First-principles data

As3 Cs1 Sn3 in #62 by HSE06 → calculated VBM–CBM gap 1.4 eV
beta-PbF2 by HSE06 → calculated VBM–CBM gap 5.7 eV [expt.: band gap = 5.0 eV (CaF2 type, approximate)]
Ag2CuTaTe4 in P-42m, temperature: 300 by r2SCAN → c-axis lattice thermal conductivity at 300 K from the Boltzmann transport equation with r2SCAN 3.19 W m-1 K-1
Cd1 Hg1 Te2 in #65 by r²SCAN+rVV10 → V/N 37 Å³ per atom
La1 Pt1 Rh3 Sb1 Te3 Y3 in #38 by r2SCAN → heat of formation -1.3 eV/atom
MgBe2O3 in R3m by HSE06 → calculated VBM–CBM gap 6.5 eV
Li2 Sb3 Ti3(0001) slab in #193 by r2SCAN → work function 3.6 eV
SnMoO4 in Cmmm by r2SCAN (remark: the magnetic order is undecided) → magnetization M 0.3 μB/atom
Pb2 Pd3 S2(001) slab in #59 by r2SCAN → surface energy per unit area 0.4 J m-2
Hf1 K2 O6 W1 in #225 by r²SCAN+rVV10 → heat of formation -2.8 eV/atom
Li3 O7 W2 in #36, wavelength: 633, thickness: 10 by r²SCAN+rVV10, from the optical spectrum → intraband plasma energy ħω_p 2.61 eV
Al1 Be1 Cu6 in #225 by r2SCAN → heat of formation -0.1 eV/atom
Al1 Cr1 O3 in #161 by r²SCAN+U → heat of formation -2.9 eV/atom
Al4 Be16 Rh3 Ru1 in #160 by r2SCAN → heat of formation -0.5 eV/atom
Ca1 O6 Ta3 in #71 by r2SCAN → V/N 12 Å³ per atom
Mo5 O8 Sn1 in #14 by HSE06 → calculated minimum direct band gap 0.39 eV
Pt2 Si1 in #194 by r2SCAN → density ρ 15.46 g/cm^3, E_hull (compound itself excluded from the hull) 330 meV atom⁻¹, crystal binding energy relative to isolated atoms 5.78 eV/atom, electronic DOS g(EF) 0.39 per eV per atom [expt.: Pt2 Si1 (I4/mmm): density = 16.268 g/cm³ (X-ray)]
TbGa3 in P63/mmc, (10-11) surface by r2SCAN → work function 4.2 eV
Ca1 N3 Ta1 Zn1(110) slab in #9 by r2SCAN (remark: may be polar) → surface energy per unit area 1.7 J m-2
As3 Se4 Si3 W2 in #174 by r²SCAN+rVV10 → magnetization M 0.0 μB/atom
Bi1 Ni1 O3 in #14 by r2SCAN → heat of formation -1.1 eV/atom
Li6 Mg11 Y2 in #166 by r2SCAN → ω_max(Γ) without LO-TO splitting 428 cm^-1, minimum optical vibrational frequency 68 cm^-1, vibrational frequency of yttrium moving in phase with its own copies 86 cm^-1
Ac4 C1 I2 Os1 in #164 by r2SCAN → bulk modulus 41 GPa
Hg1 Te6 in #5 by r²SCAN+rVV10 → heat of formation 0.0 eV/atom